La2Ir3AgGa4 in P-4m2, no. 115, point defect Ir_i×, 30-atom cell, from the pure elements by r2SCAN+SOC (remark: doubtful: it includes the strain energy of another functional's geometry) → defect formation energy 0.79 eV
(010) Sr2SbSnP surface in P2_1/m, no. 11, 13.2 Å film by optB88-vdW → electron affinity 3.58 eV
Ag2GaBS4 in I-4, (100) surface, 13.7 Å film by r2SCAN meta-GGA → electron affinity 4.41 eV
(100) Cu8Ge surface in I4/mmm, no. 139, 3.8 Å film by DFT (PBEsol) → calculated band gap 0.00 eV
TaRh2 in Cmmm, (100) surface, 5.8 Å film by DFT (PBEsol) → density of states within about 0.2 eV of the Fermi level 0.678 states/eV per atom
Sr3ZrFe2O9 in P-3m1, neutral Sr vacancy (site 1 of 2), 45-atom cell by r2SCAN+rVV10 → density of states within about 0.4 eV of the Fermi level 0.155 states/eV per atom, spin polarisation near the Fermi level 53.03 %, net spin moment of the cell 22 μB, largest spin moment on one atom 3.118 μB
CoGe2 in C2/m, (100) surface, 10.8 Å film by DFT (PBEsol) → density of states within about 0.2 eV of the Fermi level 0.553 states/eV per atom
(010) La6PS5 surface in C2/m, no. 12, 18.6 Å film by r2SCAN meta-GGA → density of states within about 0.2 eV of the Fermi level 0.459 states/eV per atom
Ca2VN3 in Cmc2_1, no. 36 by HSE12s → calculated widest gap near the Fermi level 3.060 eV, calculated gap between filled and empty levels 3.060 eV
HfSnS4 in Pmc2_1, no. 26, two-dimensional crystal, 3 layers by PET-OMAD-S+D3(BJ) (machine-learned potential) → cleavage energy 0.56 J/m2
Mg3Be3NiO8 in C2/m by HSE06 hybrid DFT (remark: doubtful: the cell and its end members may not have kept one structure) → energy of mixing from Mg6NiO8 and Be6NiO8 in the Fm-3m structure 116.5 meV/atom
MnAu4Ag in P4/mmm, no. 123, point defect Mo_Mn, 1 in 4 by DFT (PBEsol) (remark: not the ground state; doubtful) → substitution energy 1.30 eV
Mg3Cd5S8 in R3m, no. 160, point defect V_Mg× (site 2 of 3), 48-atom cell, from the pure elements by r2SCAN meta-GGA → defect formation energy 6.46 eV
YNb2Pd9 in I4/mmm, no. 139, point defect Zn_Pd (site 1 of 4), 1 in 18 by HSE06 hybrid DFT → density of states within about 0.4 eV of the Fermi level 0.323 states/eV per atom
(100) V5Cr surface in Cmmm, no. 65, 6.2 Å film by DFT (PBEsol) → surface energy 2.89 J/m2
CuF3 in Im-3, no. 204, point defect Cu_i×, 32-atom cell by r2SCAN+D4 → density of states within about 0.4 eV of the Fermi level 0.442 states/eV per atom
HfTiNbSi6 in Cm, no. 8, point defect V_Si× (next to 4 Hf, 4 Si and 1 Ti), 36-atom cell by r2SCAN meta-GGA → density of states within about 0.4 eV of the Fermi level 0.543 states/eV per atom
(11-20) MgCd4Te5 surface in R3m, no. 160, 4.6 Å film by DFT (PBEsol) → electron affinity 3.34 eV
TiPd9Al2 in P4/mmm, Li substituting for Pd (site 3 of 4), 1 in 36 by r2SCAN meta-GGA → density of states within about 0.4 eV of the Fermi level 0.525 states/eV per atom
Bi3Sb3S2Te7 in P1, no. 1, two-dimensional crystal, 1 layer by r2SCAN+D4 → mean electron mass 0.27 m_e
Zr6RuBi2 in P31m, Hf substituting for Zr (14-fold site), 1 in 18 by WC (remark: doubtful: it includes the strain energy of another functional's geometry) → substitution energy 0.07 eV
MoAl, (100) surface slab, about 8 Å thick, with Pt for the outermost Al by DFT (PBEsol) → calculated band gap 0.00 eV
Hf3Ti2S2Se8 in C2/m, no. 12, point defect V_Hf× (next to 6 Se), 45-atom cell by DFT-LDA (remark: doubtful: the cell, or its vacuum, may be too small for this result) → calculated gap between filled and empty levels 0.163 eV
(11-20) Au2SnSb surface in R-3m, no. 166, 14.2 Å film by DFT (PBEsol) → surface energy 0.75 J/m2